## the aqueous equilibrium [ZnCl3(H2O)]⁻ + Cl⁻ ⇌ [ZnCl4]²⁻ + H2O
PBE0-D3(BJ)/SMD//B3LYP-D4 with no outer waters results
remark: the same calculation in ωB97M-V/SMD missed its lab check; the method's mean absolute error on like measurements is 8.8 log units
log10 of the binding constant at 25 °C: 5.4

## (101) surface of α-cristobalite SiO₂ with a single-silanol density of 4.9 nm⁻², Si atom (in C2H9N2Si; bonded to N and 2 C, and to O of the surface) of the adsorbed product of the step O-SiMe2(NMe2)* + N2H4 → O-SiMe2(NHNH2)* + HNMe2 (earlier: SiMe2(NMe2)2 binds at O-H and loses NMe2 as HNMe2), coverage 0.61 per nm²
r2SCAN on r2SCAN+rVV10 geometries results
remark: the product may have lower forms
Bader charge of Si (ground state): 2.98 e
Bader charge of Si (with the core hole, counting its charge): 2.51 e
adsorbate's gain of Bader electrons with the core hole (which overstates the charge transfer): 0.20

## gaseous SrI2, name: strontium diiodide
r2SCAN-D4//ωB97X-D3(BJ) results
remark: not checked against measurements; probably a little low, as the bonds to iodine come out too short
vertical electron affinity: 1.08 eV
anion vertical detachment energy: 1.35 eV

## AlH₂Cl* → AlH₂* + Cl* on Ir(111)
rev-vdW-DF2 results
remark: the barrier may be far too high, as the path may not begin at the reactant's lowest pose
Al-Cl distance in the transition state (breaking bond): 3.76 Å
magnitude of the transition state's imaginary frequency (rigid slab): 39 cm-1
net Bader charge on the adsorbate in the transition state: 0.83 e
zero-point correction to the forward barrier: -0.03 eV

## amorphous In-Ga-Zn-O (In:Ga:Zn = 1:3:2), In atom (neighbours O at 2.05, 2.14, 2.18, 2.18, 2.25 and 2.51 Å; nearest metal Ga at 2.93 Å; 5.22 Å from the defect) at an O vacancy holding one H (charge 0; as H on metal; the missing O was bonded to 3 Ga; nearest metals Ga at 1.9 Å, Ga at 1.9 Å, Ga at 2.0 Å, Ga at 3.3 Å and Ga at 3.3 Å)
LAK on r2SCAN geometries results
remark: not checked against measurements; a learned potential made the glass; it may ionize in a larger cell; the isotropic part lacks core polarization; this form is never the stable one in HSE06
isotropic ¹¹⁵In hyperfine coupling: 259 MHz
principal ¹¹⁵In hyperfine value (smallest in size): 255 MHz
principal ¹¹⁵In hyperfine value (middle in size): 256 MHz
principal ¹¹⁵In hyperfine value (largest in size): 267 MHz

## hydroxylated monoclinic HfO2(-111), with 2.3 terminal OH and 2.3 bridging OH per nm², surface Hf atom (bonded to 6 O, and to O of the adsorbate; 1.8 Å below the adsorbate-free surface's top heavy atom) beside intact adsorbed BuPO3H2, coverage 0.76 per nm²
r2SCAN+rVV10 results
remark: at best metastable, as a reacted form is lower
shortest bond length Hf-O: 2.10 Å
longest bond length Hf-O: 2.25 Å
bond length Hf-O (to the adsorbate): 2.11 Å

## ordered Hf₀.₅Zr₀.₅O₂ in Pc, fluorine-fluorine pair (F_O–F_O), polar orthorhombic phase, Hf and Zr in alternate (001) planes, charge -2, on the O site with 2 Zr at 2.04 to 2.16 Å and 1 Hf at 2.13 Å and the O site with 2 Zr at 2.03 to 2.16 Å and 1 Hf at 2.13 Å, atom: F with 1 Hf at 2.10 Å, 2 Zr at 2.12 to 2.31 Å, 4 O at 2.45 to 2.72 Å and 1 F at 2.53 Å, part of the defect
r2SCAN ΔSCF results
remark: such values missed their lab check, which had only other elements
core-level F 1s binding-energy shift (relative to F on O's site at charge +1): -0.64 eV
initial-state part of the F 1s shift (relative to F on O's site at charge +1): -0.48 eV
final-state (screening) part of the F 1s shift (relative to F on O's site at charge +1): -0.16 eV

## nitrided SiO₂/Si(001) system, Si dangling bond (backed by three Si, a model of the Pb1 centre) with added F near the interface, 0.6 Å into the Si from interface 2
DFT-HSE06 results
remark: one site in one model; the site was built around H, so may be tight; a lower structure may be missing; not checked against measurements
passivation reaction energy (negative if exothermic) exchanging atoms with F2 molecules (Fermi level at mid-gap of Si): -4.91 eV
passivation reaction energy (negative if exothermic) from HF, releasing 1/2 H2 (Fermi level at mid-gap of Si): -2.00 eV

## a 6-atom Ni cluster on bare GaN(10-10), unreacted with the surface
r2SCAN+rVV10 results
remark: this method missed its lab check; the flat form isn't level
energy of the heaped or upright form less the flat-lying form: 0.29 eV

## hexagonal wurtzite Ga₀.₇₅Sc₀.₂₅N with compensating cation and N vacancies at sublattice site fractions of 2.08% and 2.08% respectively, stress-free, one quasi-random Ga35Sc12N47 cell
r2SCAN+rVV10 results
remark: not checked against measurements
electromechanical coupling kt²: 6.4 %

## Pt(MeCp)Me3 adsorbed on bare Rh(111), coverage 1.01 per nm², intact
r2SCAN+rVV10 results
remark: partly dissociated, with a bond stretched by over 18%
shortest bond from adsorbate Pt to surface Rh: 2.61 Å
shortest bond from adsorbate C to surface Rh: 2.07 Å
shortest bond from adsorbate H to surface Rh: 1.90 Å
largest change in Pt-C bond length on adsorption: 1.976 Å
largest change in C-C bond length on adsorption: 0.090 Å
largest change in C-H bond length on adsorption: 0.052 Å

## Si in Fd3̄m, Fe_Si at the perfect screw dislocation, Burgers vector 1/2⟨110⟩, line along ⟨110⟩, core structure: glide set, reconstructed with a double period, one defect per 15.4 Å of line
DFT-r2SCAN results
remark: this method missed its lab check
binding energy to the dislocation (positive if they attract, Fermi level 0.21 eV above the valence band): 1.39 eV
binding energy to the dislocation (positive if they attract, Fermi level 0.57 eV above the valence band): 1.17 eV